DFT results

As measured, NbSi2 (P6222) has a work function of 4.2 eV. Calculations on the (110) surface of C11b NbSi2 [I4/mmm] with r2SCAN meta-GGA yield an electron work function of 3.89 eV. Calculations on the (111) surface of Zr3O [Cmmm] with r2SCAN meta-GGA yield an electron work function of 3.48 eV. Calculations on the (1 1 0) surface plane of cubic YPtAuZn intermetallic [F-43m, cubic] with r²SCAN+rVV10 yield an electron work function of 3.92 eV. Calculations on the (1 0 3) surface plane of tetragonal Tc<sub>2</sub>Al intermetallic [I4/mmm, tetragonal] with r2SCAN meta-GGA yield an electron work function of 4.88 eV. With r2SCAN meta-GGA, we obtain for a (3 1 0)-oriented tetragonal La<sub>5</sub>As<sub>4</sub>H surface [I4/m, tetragonal] an electron work function of 2.78 eV. Calculations on the (1 1 0) surface plane of orthorhombic titanium nickel phosphide (TiNiP) [Pnma, orthorhombic] (treated as non-magnetic) with r2SCAN meta-GGA yield an electron work function of 4.30 eV. With r2SCAN meta-GGA, we obtain for the (0 0 1) surface plane of orthorhombic Mn<sub>2</sub>Ir intermetallic [Cmcm, orthorhombic] an electron work function of 4.30 eV. Calculations on the (3 3 1) surface plane of cubic PrCd<sub>3</sub> intermetallic [Fm-3m, cubic] with r2SCAN meta-GGA yield an electron work function of 3.89 eV. Calculations on a (1 0 0)-oriented tetragonal chromium dihydride surface [I4/mmm, tetragonal] with r2SCAN meta-GGA yield an electron work function of 4.01 eV. With r²SCAN+D4, we obtain for the (0001) surface of Hf2SBr2 [P63/mmc] an electron work function of 3.03 eV. In the lab, VN (Fm-3m) shows a work function of 3.56 eV. Calculations on a (1 1 0)-oriented tetragonal vanadium nitride surface [I4/mmm, tetragonal] with r2SCAN meta-GGA yield an electron work function of 3.55 eV. Calculations on a (10-12)-oriented hexagonal Cr<sub>5</sub>Si<sub>3</sub> surface with r2SCAN meta-GGA yield an electron work function of 4.53 eV. With r2SCAN meta-GGA, we obtain for the (1 1 0) surface plane of monoclinic strontium cobalt palladium silicide (Sr<sub>2</sub>CoPd<sub>2</sub>Si) [C2/m, monoclinic] an electron work function of 2.32 eV. Calculations on the (102) surface of MnCu2 [P4/nmm] with r2SCAN meta-GGA yield an electron work function of 4.07 eV. With r2SCAN meta-GGA, we obtain for the (1 3 1) surface plane of orthorhombic Th<sub>2</sub>Fe<sub>2</sub>In intermetallic [Cmmm, orthorhombic] an electron work function of 3.51 eV. With r2SCAN meta-GGA, we obtain for the (103) surface of Fe3Co2Be [P4/mmm] an electron work function of 4.88 eV. Calculations on the (1 1 1) surface plane of orthorhombic strontium silicide (SrSi<sub>6</sub>) [Cmcm, orthorhombic] with r2SCAN meta-GGA yield an electron work function of 3.67 eV. With r2SCAN meta-GGA, we obtain for a (10-10)-oriented hexagonal Be<sub>7</sub>B<sub>2</sub>C<sub>3</sub> surface [P6<sub>3</sub>mc, hexagonal] an electron work function of 2.76 eV. Calculations on a (1 0 0)-oriented orthorhombic MgB<sub>2</sub>C<sub>2</sub> surface [Pbcn, orthorhombic] with r²SCAN+rVV10 yield an electron work function of 2.81 eV. With r2SCAN meta-GGA, we obtain for the (1 3 0) surface plane of orthorhombic scandium nickel phosphide (ScNi<sub>4</sub>P<sub>2</sub>) [Cmmm, orthorhombic] (treated as non-magnetic) an electron work function of 4.24 eV. With r2SCAN meta-GGA, we obtain for a (10-12)-oriented hexagonal Mn<sub>5</sub>Si<sub>3</sub>C surface [P6<sub>3</sub>/mcm, hexagonal] an electron work function of 4.10 eV. With r²SCAN+rVV10, we obtain for a (10-11)-oriented NiAs-type chromium(II) selenide surface an electron work function of 4.03 eV. With r2SCAN meta-GGA, we obtain for the (0 3 1) surface plane of orthorhombic iron nickel germanide (FeNi<sub>2</sub>Ge<sub>3</sub>) [Pnma, orthorhombic] an electron work function of 4.73 eV. Calculations on the (1 0 1) surface plane of orthorhombic hafnium manganese arsenide (HfMnAs) [Pnma, orthorhombic] with r2SCAN meta-GGA yield an electron work function of 3.82 eV.